Computed values

Compound  Space group  System  Functional  Remark  Result  experiment
hexagonal sodium antimonide  -  -  PET-OMat-S (machine-learned potential)  -  ΔH_f -0.43 eV per atom  formation enthalpy -197.6 kJ/mol
Nb (niobium)  -  (001) surface slab, about 10 Å thick, with Ta for the outermost Nb  GGA-PBEsol  -  electron work function 3.80 eV  -
Cs3CdPb2F9  P-3m1  -  PW91  -  reciprocal of the direction-averaged inverse hole effective mass 1.169 m₀; excess enthalpy over a mechanical mixture of Pm-3m CsPbF3 and Pm-3m CsCdF3 -1.670 meV per atom  -
LiAlBr4 (lithium tetrabromoaluminate)  Cmmm  (100) slab, 12.6 Å film  GGA-PBEsol  -  computed smallest valence-to-conduction band gap at the same k-point 0.548 eV  -
Ge3Si3N8  P-6  Al substituting for Ge, 1 in 6  GGA-PBEsol  -  substitution energy E_sub -1.07 eV  -
Al4P3Sb  Pmm2  -  PET-OMAD-S (machine-learned potential)  -  atomic volume 22.3 Å3/atom  -
1T-PtSSe  -  2D form, 1 layer  DFT-LDA  doubtful  EA 5.06 eV  -
AuGa2  -  (111) surface slab, about 7 Å thick  GGA-PBE  -  DOS within ~0.2 eV of E_F 0.411 states/eV per atom  -
ordered Na0.5Li0.5TaO3  R3  -  r²SCAN+rVV10  doubtful: it includes the strain energy of another functional's geometry  ΔH_f -2.93 eV per atom  -
corundum-type indium oxide  R-3c  -  PBEsol+D3  -  ΔH_f -1.68 eV per atom  formation enthalpy -925.92 kJ/mol, or -1.9193 eV/atom (α, 298 K)
TiN (titanium nitride)  -  (110) slab, 8.9 Å film  GGA-PBE  doubtful: it includes the strain energy of another functional's geometry  specific surface energy 2.63 J m-2  -
ordered Sc1.5Al0.5YN3  C2  -  GGA-PBEsol  doubtful: it includes the strain energy of another functional's geometry  excess enthalpy over a mechanical mixture of C2 ScYN2 and C2 ScAlN2 56.83 meV per atom  -
Ag2NiSn  P4/nmm  (100) surface, 8.3 Å film  GGA-PBEsol  -  computed band gap 0.00 eV  -
galena (PbS)  Fm-3m  P substituting for S, 1 in 16  r²SCAN  -  substitution energy E_sub 1.75 eV  -
In2WO6  P42/mnm  (001) slab, 4.8 Å film  GGA-PBE  -  computed band gap 0.94 eV  -
NaAlSSe  R3m  -  DFT-LDA  -  lowest zone-centre optic mode frequency (negative when imaginary) 134.0 1/cm  -